At the PET-OMat-S (machine-learned potential) level, the point defect Si(Ir)^0 in IrNiGe2Si2 in #166 (24-atom cell, from the pure elements) shows a defect formation energy of 1.83 eV.
According to hybrid DFT (HSE06), the point defect Te(Zn)^0 (site 3 of 3) in ordered Cd0.25Zn0.75S0.5Te0.5 in #6 (32-atom cell, from the pure elements) has a defect formation energy of 3.36 eV.
According to AM05, the point defect Sc(Bi)^0 in Sc2Ti2BiSb in #107 (30-atom cell, from the pure elements) (remark: doubtful: it includes the strain energy of another functional's geometry) has a defect formation energy of 2.83 eV.
At the r2SCAN+D3(BJ)-ATM level, the point defect H(i)^0 in ordered In0.5Ga0.5N in #7 (32-atom cell, from the pure elements) shows a defect formation energy of 1.59 eV.
According to DFT (r2SCAN), a neutral Zn-on-Rh antisite in MgY3Ir2RhZn2 in Amm2 (36-atom cell, from the pure elements) has a defect formation energy of 1.31 eV.
At the MACE-MPA-0 (machine-learned potential) level, the point defect O(i)^0 in Pt5Zn6 in #71 (33-atom cell, Zn-rich) shows a defect formation energy of -0.39 eV.
According to DFT-PBEsol, a neutral Al-on-As antisite in Al4P2AsSb in I-4 (40-atom cell, from the pure elements) has a defect formation energy of 3.39 eV.
According to vdW-DF-C09, the point defect In(Al)^0 (site 2 of 7) in ordered In0.125Al0.875P0.75As0.25 in #8 (32-atom cell, from the pure elements) (remark: doubtful: it includes the strain energy of another functional's geometry) has a defect formation energy of 0.92 eV.